Computed values

V3Cr3RhGa (R3) (on the lattice of V3Mo3RhGa) was studied in MS2 (remark: doubtful), where its density of states within about 0.2 eV of the Fermi level equals 0.695 states/eV per atom, its spin polarisation near the Fermi level equals -24.66 % and its largest spin moment on one atom equals 2.230 μB.

Within vdW-DF-C09, IrPt2Al4 (C2/m) is found to have a density of states within about 0.2 eV of the Fermi level of 0.334 states/eV per atom.

orthorhombic La2Pt3Ag3 intermetallic (Amm2, orthorhombic) (+3.6% (001) biaxial strain) was studied in DFT-r2SCAN, where its density of states within about 0.2 eV of the Fermi level equals 0.472 states/eV per atom, its energy relative to the unstrained cell equals 20.34 meV/atom and its mean in-plane stress, positive in tension equals 3.499 GPa.

Within DFT-r2SCAN, tetragonal Hf3Mn2Pd intermetallic (P4/mmm, tetragonal) (-2% (110) biaxial strain) is found to have a density of states within about 0.2 eV of the Fermi level of 0.385 states/eV per atom and a mean in-plane stress, positive in tension of -6.084 GPa.

Within DFT-PBEsol, monoclinic Pd2Cu2Ag3 intermetallic (Cm, monoclinic) (+2% (010) biaxial strain) is found to have a density of states within about 0.2 eV of the Fermi level of 0.306 states/eV per atom, an energy relative to the unstrained cell of 2.481 meV/atom and a mean in-plane stress, positive in tension of 1.065 GPa.

Within DFT-r2SCAN, Mo2RhPt (Cmmm) (+6.75% shear strain between [100] and [010]) is found to have a density of states within about 0.2 eV of the Fermi level of 0.684 states/eV per atom, a mean Fermi velocity of 4.893 10⁵ m/s, an energy relative to the unstrained cell of 40.64 meV/atom and a shear stress of 12.97 GPa.

Within SOGGA11, rock-salt YS (Fm-3m) is found to have a density of states within about 0.2 eV of the Fermi level of 0.444 states/eV per atom and a mean Fermi velocity of 8.940 10⁵ m/s.

Within LAK, CrAl (Pm-3m) (remark: not the ground state) is found to have a density of states within about 0.2 eV of the Fermi level of 0.288 states/eV per atom, a mean Fermi velocity of 4.719 10⁵ m/s, a spin polarisation near the Fermi level of -62.11 % and a largest spin moment on one atom of 2.938 μB.

tetragonal rhodium zinc phosphide (Rh4Zn3P) (I4/mmm, tetragonal) was studied in MS-B86bl, where its density of states within about 0.2 eV of the Fermi level equals 0.251 states/eV per atom.

Within vdW-DF3-opt1, Zr2Co2Cu (Immm) is found to have a density of states within about 0.2 eV of the Fermi level of 0.923 states/eV per atom.

tetragonal Pd2Co3Pt2Ni intermetallic (I-4m2, tetragonal) (constrained to the Fe2Co3Pt2Ni lattice) was studied in DFT-PBEsol, where its density of states within about 0.2 eV of the Fermi level equals 1.062 states/eV per atom, its spin polarisation near the Fermi level equals -57.30 % and its largest spin moment on one atom equals 1.817 μB.

cubic HfFe4Pt intermetallic (F-43m, cubic) (ferromagnetic alignment) was studied in WC, where its density of states within about 0.2 eV of the Fermi level equals 0.838 states/eV per atom, its spin polarisation near the Fermi level equals -27.92 % and its largest spin moment on one atom equals 2.041 μB.